Within r²SCAN with semicore states, an In atom (bonded to 5 O at 2.09 to 2.24 Å) in amorphous indium-zinc oxide (1:2 In:Zn) (defect-free, melt-quenched sample 1) (remark: such values missed their lab check, which had only other elements; a learned potential made the glass) is found to have a quadrupole coupling C_Q of ¹¹⁵In of 234 MHz.